optB88-vdW//rev-vdW-DF2 gives CH2 on Ir(111) in the presence of preadsorbed EtCp (1.9 ligands/nm²) (1.61 nm² cell) (remark: the same calculation in rev-vdW-DF2 missed its lab check on clean surfaces; an adsorbed state may be short-lived) a formation energy w.r.t. CH4(g) + H2(g) of 0.75 eV. r2SCAN+rVV10//rev-vdW-DF2 predicts that adsorbed Al(CH3)2Cl2 on Al-terminated Ni2Al3(10-11) (remark: the same calculation in rev-vdW-DF2 missed its lab check) has an E_form using solid Al and CH4, HCl and H2 gases as references of -3.47 eV. r²SCAN gives F on O's site in amorphous In-Zn oxide (In:Zn = 1:2) (at an O site originally bonded to Zn at 1.95 Å, In at 2.15 Å, In at 2.23 Å, Zn at 2.46 Å, In at 2.48 Å, Fermi level at the conduction band minimum, against ½F2 and ½O2) (remark: a learned potential made the glass; not checked against measurements; one site in one model) a defect formation energy E^f[X^q] for q = +1 of -2.02 eV. r2SCAN+rVV10//rev-vdW-DF2 predicts that C adsorbed on the Si-terminated (112) surface of tetragonal WSi2 with 4.8 preadsorbed F atoms per nm² (1.24 nm² cell) (remark: the same calculation in rev-vdW-DF2 missed its lab check on clean surfaces; the surface itself rearranges) has a formation energy w.r.t. CH4(g) + H2(g) of 2.50 eV and a coverage-induced change in adsorption energy from the clean surface (positive if weaker) of 0.14 eV. optB88-vdW//rev-vdW-DF2 predicts that SiHCl2 on Co/Si-terminated CoSi(100) + 3.2 Me-amd/nm² precoverage (1.56 nm² cell, Me-amd: N,N'-dimethylacetamidinate) (remark: the same calculation in rev-vdW-DF2 missed its lab check on clean surfaces; the layer has a lower arrangement that the search missed) has a formation energy relative to HCl(g), SiH4(g) and H2(g) of -2.29 eV. DD-PBE0 predicts that a-In-Ga-Zn-O (In:Ga:Zn = 5:1:3) containing an O_i defect (at a site where it rests at charge 0 as a peroxide ion, with O bonded to Zn at 2.03 Å, In at 2.18 Å, In at 2.65 Å, and O bonded to In at 2.10 Å, In at 2.16 Å, Fermi level at the conduction band minimum, against ½O2) (remark: a learned potential made the glass; not checked against measurements, and a related check on crystals missed; one site in one model) has a defect formation energy E^f[X^q] for q = -2 of -1.00 eV. r2SCAN+rVV10//rev-vdW-DF2 gives Ni(CH2CHCH2)Cp adsorbed on Ni/Si-terminated NiSi(111) precovered with 5.2 Cl per nm² (1.16 nm² cell) (remark: the same calculation in rev-vdW-DF2 missed its lab check on clean surfaces; the search may have missed a lower arrangement of the layer) an E_form referenced to the isolated gas-phase Ni(allyl)Cp molecule of -0.73 eV. r²SCAN predicts that an interface-adjacent O vacancy for o-HfO2(100) on a-SiO2 (3.0 Å into the orthorhombic HfO2 from interface 2, at a site bonded to 4 Hf, Fermi level at the VBM of orthorhombic HfO2, against O2 molecules) (remark: one site in one model; the defect moves or rebonds away from this site; a nearby site is lower; a lower state of another sort isn't counted; not checked against measurements) has an E^f (q = +2) of 0.13 eV.